With DFT (r2SCAN), we obtain for WS (space group I4$_{1}$md) a density of states within about 0.2 eV of the Fermi level of 0.633 states/eV per atom, a mean Fermi velocity of 4.602 10⁵ m/s, a Drude plasma energy (mean over directions) of 5.648 eV, a Drude plasma energy (in the basal plane) of 6.370 eV, a Drude plasma energy (along c) of 3.816 eV and a resistivity times mean free path, ρλ (mean over directions) of 8.556 10⁻¹⁶ Ω m².
With DFT-PBEsol, we obtain for GaCu$_{5}$ (space group Cmmm) a density of states within about 0.2 eV of the Fermi level of 0.323 states/eV per atom, a shear modulus (Hill average) of 48.57 GPa, a Young's modulus (Hill average) of 132.1 GPa, a Poisson's ratio (Hill average) of 0.360, a longitudinal speed of sound in a polycrystal of 4.937 km/s and a transverse speed of sound in a polycrystal of 2.311 km/s.
Calculations on Zr3PtCu2Al3 (space group P-62m) with rMS-RPBEl yield a density of states within about 0.2 eV of the Fermi level of 0.497 states/eV per atom.
Calculations on ZnCuTeF (space group P4/nmm) with DFT (LDA) yield a density of states within about 0.2 eV of the Fermi level of 0.257 states/eV per atom.
Calculations on Sn$_{4}$Co$_{2}$Pd (space group R$\bar{3}$m) with BEEF-vdW yield a density of states within about 0.2 eV of the Fermi level of 0.645 states/eV per atom.
With r2SCAN+SOC, we obtain for Sc$_{2}$Mg$_{3}$ (space group R$\bar{3}$m) a density of states within about 0.2 eV of the Fermi level of 1.088 states/eV per atom.
Calculations on CrCa$_{2}$O$_{4}$ (space group I4/mmm) with DFT (r2SCAN) yield a density of states within about 0.2 eV of the Fermi level of 0.341 states/eV per atom, a spin polarisation near the Fermi level of 100 % and a largest spin moment on one atom of 1.709 μB.
Calculations on In3Ga (space group Pm-3m) with HISS+SOC (remark: doubtful: differences from other cells or methods may come from unequal k-meshes, smearings or other settings) yield a density of states within about 0.2 eV of the Fermi level of 0.403 states/eV per atom and a mean Fermi velocity of 12.88 10⁵ m/s.
With WC, we obtain for CdPtW (space group P4/nmm) (biaxially strained by -3% in the (001) plane) a density of states within about 0.2 eV of the Fermi level of 0.403 states/eV per atom.
With DFT (r2SCAN), we obtain for A15 IrMo$_{3}$ (ε_[111] = +2%, uniaxial) a density of states within about 0.2 eV of the Fermi level of 1.053 states/eV per atom, an energy relative to the unstrained cell of 4.947 meV/atom and a uniaxial stress, positive in tension of 5.014 GPa.
With MGGAC, we obtain for IrFe$_{5}$ (space group C2/m) a density of states within about 0.2 eV of the Fermi level of 0.477 states/eV per atom, a spin polarisation near the Fermi level of -26.11 % and a largest spin moment on one atom of 2.885 μB.
Calculations on GaW$_{2}$C (space group R3m) with DFT (r2SCAN) yield a density of states within about 0.2 eV of the Fermi level of 0.586 states/eV per atom and a mean Fermi velocity of 4.538 10⁵ m/s.
With MS-PBEl, we obtain for BaMgAl3 (space group I-4m2) (+2% uniaxial strain along [100]) a density of states within about 0.2 eV of the Fermi level of 0.346 states/eV per atom, an energy relative to the unstrained cell of 2.134 meV/atom and a uniaxial stress, positive in tension of 1.387 GPa.
Calculations on InZr$_{2}$N (space group P6$_{3}$/mmc) (ε_[0001] = -0.75%, uniaxial) with DFT-PBEsol yield a density of states within about 0.2 eV of the Fermi level of 0.412 states/eV per atom, an energy relative to the unstrained cell of 0.516 meV/atom and a uniaxial stress, positive in tension of -1.268 GPa.
With PBEsol+D3(BJ), we obtain for Cu$_{4}$As (space group I4/m) a density of states within about 0.2 eV of the Fermi level of 0.296 states/eV per atom.
With hybrid DFT (HSE06), we obtain for NiPd$_{5}$ (space group P4/mmm) a density of states within about 0.2 eV of the Fermi level of 0.467 states/eV per atom, a spin polarisation near the Fermi level of -62.22 % and a largest spin moment on one atom of 1.395 μB.